First-principles data

NaMn2AsTe in P4mm by r2SCAN => maximum magnetic moment on an individual atom 4.01 μ_B, Js 0.00 T, lowest energy among non-FM spin configurations, referenced to FM -420 meV per magnetic atom
LiGeN in R3̄m, no. 166 by r2SCAN+rVV10 => volume 12.6 Å³/atom